DFT results

## bare Ir(111), surface Ir atom (bonded to 9 Ir, and to Co of the adsorbate; level with the adsorbate-free surface's top heavy atom) beside the adsorbed product of the step CoCp(CO)2 → Co(C5H5)(CO)* + CO*, coverage 0.98 per nm²
r2SCAN ΔSCF on r2SCAN+rVV10 geometries results
remark: its lab check passed, but had no case like this; the product may have lower forms
Ir 4f7/2 BE (vs. EF, one-point calibration to experiment): 60.54 eV
Ir 4f7/2 chemical shift referenced to the substrate's own Ir 4f7/2 line: -0.27 eV
initial-state contribution to the Ir 4f7/2 core-level shift relative to the substrate peak: -0.28 eV
Ir 4f7/2 XPS shift due to final-state effects, measured from the substrate's own peak: 0.01 eV